Computed values

1. Cl on O's site in amorphous In-Ga-Zn oxide (In:Ga:Zn = 10:1:1), mean over sites: DFT (r2SCAN) (remark: a learned potential made the glass; not checked against measurements; the sites that gave a value needn't be typical; some of the neutral vacancies are shallow in r2SCAN, and may ionise in a larger cell) Fermi level, counted upwards from the conduction band minimum, at which the ion takes two electrons and parts into a neutral O vacancy and a distant ion (charge +1) 0.69 eV